First-principles data

When O/Ir(111) (fcc Ir) at 7.8 O atoms/nm² after random deposition and annealing (mean of 2 samples, 102 Å² surface cell) is calculated with PBEsol + Boltzmann transport (remark: the same calculation in r2SCAN missed its lab check), the surface diffuseness 1 − p (0 = fully specular) is 0.933 and the Δρ·d per surface, thick-film limit is 5.48 μΩ cm nm.

We ran LAK + Boltzmann transport on hcp Ru(0001) with a flat, clean surface (primitive surface cell) (remark: the same calculation in r2SCAN missed its lab check) and found that its surface diffuseness 1 − p (0 = fully specular) is 0.035, its Δρ·d per surface, thick-film limit is 0.25 μΩ cm nm, its surface diffuseness 1 − p of the unrelaxed structure (0 = fully specular) is 0.037 and its thickness-normalized surface resistivity contribution, Δρ·t per surface, thick film, hypothetical perfectly diffuse surface is 7.17 μΩ cm nm.

We ran LAK + Boltzmann transport on H-covered fcc Cu(100) with one adatom in each (1×1) surface unit cell in an ordered array (primitive surface cell) (remark: the same calculation in r2SCAN missed its lab check; the layer's order was imposed; the layer has no moiré or disorder to scatter from) and found that its surface diffuseness 1 − p (0 = fully specular) is 0.022 and its Δρ·d per surface, thick-film limit is 0.25 μΩ cm nm.

We ran LAK + Boltzmann transport on bcc W(110) roughened by a two-layer-high mound of about one monolayer of its own atoms (114 Å² surface cell) (remark: the same calculation in r2SCAN missed its lab check) and found that its surface diffuseness 1 − p (0 = fully specular) is 0.654, its excess resistivity × film thickness per surface, thick-film limit, mean over current directions is 10.67 μΩ cm nm, its (ρ − ρ_bulk)·d per surface of a thick film, current parallel to [001] is 14.40 μΩ cm nm and its (ρ − ρ_bulk)·d per surface of a thick film, current parallel to [11̄0] is 6.92 μΩ cm nm.

When bcc Mo(110) with a flat, clean surface (112 Å² surface cell) is calculated with r²SCAN + Boltzmann transport (remark: this method missed its lab check), the surface diffuseness 1 − p (0 = fully specular) is 0.106, the excess resistivity × film thickness per surface, thick-film limit, mean over current directions is 1.12 μΩ cm nm, the (ρ − ρ_bulk)·d per surface of a thick film, current parallel to [001] is 1.35 μΩ cm nm, the (ρ − ρ_bulk)·d per surface of a thick film, current parallel to [11̄0] is 0.88 μΩ cm nm, the surface diffuseness 1 − p of the unrelaxed structure (0 = fully specular) is 0.112 and the thickness-normalized surface resistivity contribution, Δρ·t per surface, thick film, hypothetical perfectly diffuse surface is 10.54 μΩ cm nm.

When fcc Rh(110) with one adsorbed C atom per cell (123 Å² surface cell) is calculated with PBEsol + Boltzmann transport (remark: the same calculation in r2SCAN missed its lab check), the surface diffuseness 1 − p (0 = fully specular) is 0.608, the excess resistivity × film thickness per surface, thick-film limit, mean over current directions is 3.65 μΩ cm nm, the (ρ − ρ_bulk)·d per surface of a thick film, current parallel to [11̄0] is 3.02 μΩ cm nm, the (ρ − ρ_bulk)·d per surface of a thick film, current parallel to [001] is 4.28 μΩ cm nm, the non-specular (diffuse) scattering cross section per defect is 15.6 Å² and the surface-defect resistivity increase times thickness, referred to the clean surface, per 1 nm⁻² of defects is 0.94 μΩ cm nm.